Calculated properties

Calculations on PdZn7 [Fm-3m] with MS1 yield an electronic DOS in a window of about ±0.4 eV centered on the Fermi energy of 0.239 states/eV per atom. With HSE06, we obtain for the (100) surface of Cs2PbCl2At2 [I4/mmm] (11.3 Å film) a calculated band-gap energy of 3.26 eV. With GGA-PBEsol, we obtain for a (10-10)-oriented surface of PdNi2Au3Sn6 [P-3m1] (film 3.6 angstroms in thickness) an electronic DOS in a window of about ±0.2 eV centered on the Fermi energy of 0.607 states/eV per atom. With r²SCAN, we obtain for a Zr-on-Ti substitution in TiAuAl [F-43m] (substitution level 1/8) a cell length a of 6.099 angstrom, an average nearest-neighbor distance at the 4-coordinate dopant site of 2.694 angstrom and a ΔV/V (per-atom volumes) of 1.505 %. Calculations on a (010)-oriented surface of Ga2AlBAs4 [Cm] (film 5.7 angstroms in thickness) with LDA yield a conduction band minimum below the vacuum level of 5.15 eV. Calculations on a (110)-oriented surface of TiRu2Ge [Fm-3m] (film 4.3 angstroms in thickness) with r²SCAN yield a surface energy of 2.29 J/m^2. Calculations on an O-on-Cl substitution (site 1 of 3) in CsCaMnCl6 [C2] (substitution level 1/18) with HSE06 yield a substitutional energy of 1.21 eV. With rev-vdW-DF2, we obtain for a (110)-oriented surface of Rh5Zn4Si [P4/mmm] (film 8.3 angstroms in thickness) (remark: doubtful: it includes the strain energy of another functional's geometry) a surface energy of 1.88 J/m^2. Calculations on a neutral Hf antisite on the Ge site in HfRh6Ge3P [P-6m2] (33-atom supercell) with HSE06 yield an electronic DOS in a window of about ±0.4 eV centered on the Fermi energy of 0.317 states/eV per atom. With MACE-MPA-0 (machine-learned potential), we obtain for La2Rh3Ge [P6_3/mmc] a formation energy per atom of -0.82 eV per atom. With r2SCAN+D3(BJ), we obtain for a Zn-on-In substitution (site 2 of 6) in In6Se5S [P3m1] (substitution level 1/18) (remark: doubtful) a net spin magnetisation per cell of 0.138 μ_B and a maximum site-projected spin moment of 0.014 μ_B. Calculations on Sr2Pt3AuSi4 [P-4m2] with r2SCAN+rVV10 yield an electronic DOS in a window of about ±0.4 eV centered on the Fermi energy of 0.399 states/eV per atom. With r²SCAN, we obtain for a (11-20)-oriented surface of Co3Cu2Al2 [R3m] (film 5.2 angstroms in thickness) a surface energy of 1.60 J/m^2. With GGA-PBEsol, we obtain for an Al-on-Cu substitution (site 2 of 2) in copper(II) tantalate (CuTa2O6) [Immm] (substitution level 1/4) a calculated largest E_g near the Fermi energy of 1.047 eV and a calculated E_LUMO − E_HOMO of 0.000 eV. When undoped CuTa2O6 (phase not stated) is measured, the band gap is 2.4 eV. With HSE06, we obtain for a neutral W antisite on the Mo site (next to 4 Mo and 4 W) in W5Mo3 [Pmm2] (32-atom supercell) an electronic DOS in a window of about ±0.4 eV centered on the Fermi energy of 0.367 states/eV per atom. Calculations on a neutral As-on-Al antisite (site 2 of 5) in Ga2Al5P5As2 [Cm] (28-atom cell, from the pure elements) with HSE06 (remark: doubtful: it includes the strain energy of another functional's geometry) yield a defect formation enthalpy ΔH_f of 3.23 eV.